CuK2O2, (110) slab, with a thickness of about 11 Å, orientation given in the ordered crystal's own axes | HSE06 (remark: doubtful) | EA 3.02 eV
MoSeTe3W, neutral Te monovacancy (site 1 of 3) in a sheet, 36-atom supercell | r2SCAN (remark: doubtful) | EA 4.24 eV
Ga4N3P (Pmn21, No. 31), neutral Ga monovacancy (site 3 of 3), 32-atom supercell | HSE06 | calculated largest spacing between adjacent energy levels near the Fermi level 1.039 eV | calculated E_gap (HOMO-LUMO) 0.874 eV | total magnetic moment per cell 3 Bohr magnetons | maximum local spin moment 0.632 Bohr magnetons
Fe2GaMn (Fm-3m, No. 225), (110) facet, 6.0-Å-thick slab | HSE06 (remark: not the ground state) | electronic DOS in a window of about ±0.2 eV centered on the Fermi energy 0.177 states/eV per atom | DOS spin polarization near E_F 58.05 % | maximum local spin moment 3.723 Bohr magnetons
ordered ReS1.5Se0.5 (P-1, No. 2), nanosheet, 1-layer-thick film | r2SCAN+D3(BJ) | directionally averaged hole effective mass (harmonic mean) 0.860 mₑ
Mo2AsS2 (P21/m), (010) surface, 4.7 Å film | r2SCAN+rVV10 | electronic DOS in a window of about ±0.2 eV centered on the Fermi energy 0.494 states/eV per atom
CdCu2SnTe4 (I-42m, No. 121), Pd atom occupying a Cd lattice site, 1 out of 4 | r2SCAN+D3(BJ) | calculated E_gap (HOMO-LUMO) 0.000 eV
FePSe (P21/c, No. 14), (001) facet, 10.6-Å-thick slab | LDA (remark: doubtful: it includes the strain energy of another functional's geometry) | surface energy σ 0.91 J/m²